## CaB2F8 (space group P-3m1), (0001) biaxial strain, ε = +0.8%
rev-vdW-DF2 results
out-of-plane strain normal to (0001): -1.140 %

## V4SSe6Te (space group Cm)
rev-vdW-DF2 results
density of states N(E) averaged over approximately EF ± 0.4 eV: 0.538 states/eV per atom
degree of spin polarisation around EF: -17.36 %
largest local spin magnetic moment μ_spin: 0.860 μ_B

## Ta2MnFeIr2Al2 (space group P-4m2)
GGA-PBEsol results
crystallographic density Dx: 13.59 g/cm3
average distance from each atom to its closest neighbor: 2.622 Å
a: 4.283 Å
lattice constant c: 6.067 Å
mean distance d_avg of the 8 nearest atoms from the Ta site: 2.624 Å

## BaMn3O4 (space group Cmmm)
PET-OMat-S (machine-learned potential) results
V/N: 17.2 Å3/atom

## In3Sb2As (space group I-4m2)
r²SCANh results
computed E_gap: 0.24 eV

## Na2Zn3Cd5P2As4 (space group Fmm2)
r²SCAN results
E_f: -0.21 eV atom⁻¹

## Fe7Mn (space group Cmmm)
MACE-MPA-0 (machine-learned potential) results
VRH shear modulus G: 89.58 GPa
modulus of elasticity (Hill average): 227.5 GPa
VRH Poisson's ratio: 0.270
isotropic aggregate VP: 5.992 km s⁻¹
S-wave velocity of the polycrystalline material: 3.365 km s⁻¹
θD^el: 491.1 K

## Pd3Ge (space group I4/mcm), at p = 9 GPa
MS-B86bl results
remark: doubtful: the average over energy may be far from the value at the Fermi level itself, and can even change the other way
density of states N(E) averaged over approximately EF ± 0.4 eV: 0.308 states/eV per atom